Computed values

[r²SCAN with semicore states] amorphous In-Ga oxide (In:Ga = 1:5), Ga atom (bonded to 4 O at 1.84 to 1.87 Å), defect-free, quenched sample 4 (remark: such values missed their lab check; a learned potential made the glass): NQCC C_Q for Ga-71 = -23.5 MHz